Simulation summary

Within GGA-PBEsol, Nb4Se3 (R-3m) is found to have a formation energy of -0.3 eV/atom.
Within PET-MAD-S 1.6 (machine-learned potential), Ge3Si (P3m1) is found to have a formation energy of 0.0 eV/atom.